{"compound": "PuPd", "space_group": "Pnma", "method": "r²SCAN", "ħω_p (intraband, unscreened) [eV]": 3.06, "lowest volume plasmon energy E_p [eV]": 11.70, "plasmonic figure of merit −ε′/ε″ at 633 nm": 0.05, "solar-weighted absorptance of an optically thick sample [%]": 44, "luminous transmittance T_lum for a 10 nm thin film [%]": 26, "spectral width of the indefinite-permittivity range [eV]": 0.00}
{"compound": "Th2RuIr3Si4", "space_group": "P-4m2", "method": "r²SCAN", "average volume per atom [Å^3/atom]": 17.3}
{"compound": "Fe5Cr(PO4)6", "space_group": "R3", "method": "r2SCAN+U", "shear elastic modulus [GPa]": 61.1, "modulus of elasticity [GPa]": 162, "Poisson's ratio": 0.33, "calculated density [g/cm^3]": 3.52, "bulk modulus −V(∂P/∂V) [GPa]": 156, "universal anisotropy index A^U": 0.07}
{"compound": "La6RuZn5", "space_group": "Immm", "method": "r²SCAN", "average volume per atom [Å^3/atom]": 25.7}